DFT-r2SCAN run on corundum (aluminum oxide), carbon-vacancy pair (C_{O}–v_{O}), C1-symmetric defect with net charge 0 finished: ⟨d(C–Al)⟩ over 3 Al neighbors of the defect C = 1.868 Å, net integrated spin magnetization = 0 μ_B